| Compound | Space group | Functional | Result |
|---|---|---|---|
| D022 VAl3 | - | hybrid DFT (HSE06) | electronic density of states near the Fermi level (within about 0.2 eV) 0.091 states/eV per atom |
| VSnO2 | R-3m | DFT (PBEsol) | electronic density of states near the Fermi level (within about 0.2 eV) 0.966 states/eV per atom; mean magnitude of the group velocity on the Fermi surface 2.064 10⁵ m/s; spin polarisation in the vicinity of the Fermi level 90.14 %; largest local magnetic moment (spin contribution) 1.514 μ_B |
| SbAlBP3 | Imm2 | EV93 | electronic density of states near the Fermi level (within about 0.2 eV) 0.189 states/eV per atom |
| Pd6SbTe2 | #107 | r²SCAN+rVV10+SOC | electronic density of states near the Fermi level (within about 0.2 eV) 0.514 states/eV per atom |